Computed values

At the hybrid DFT (HSE06) level, LaLi4O8Sb3 in I4mm, No. 107 shows a ΔE_f of -1.79 eV atom⁻¹.
At the MACE-MPA-0 (machine-learned potential) level, Ir5Pt in Cmmm, No. 65 shows a ΔE_f of 0.04 eV atom⁻¹.
According to r2SCAN+rVV10, Br3ClCo4Se4 in P1, No. 1 has a ΔE_f of -0.57 eV atom⁻¹.
According to hybrid DFT (HSE06), IrSi2Ti2 in P4/mbm, No. 127 (remark: doubtful: it includes the strain energy of another functional's geometry) has a ΔE_f of -1.04 eV atom⁻¹.
At the hybrid DFT (HSE06) level, In2NSc6 in Fm-3m, No. 225 (remark: doubtful: it includes the strain energy of another functional's geometry) shows a ΔE_f of -0.81 eV atom⁻¹.
According to rVV10, C2CuN3 in Cmcm, No. 63 has a ΔE_f of 0.24 eV atom⁻¹.
According to DFT (r2SCAN), Ga2PdRu in Fm-3m, No. 225 has a ΔE_f of -0.46 eV atom⁻¹.
According to hybrid DFT (HSE06), BaPdO3 in P63mc has a ΔE_f of -1.46 eV atom⁻¹.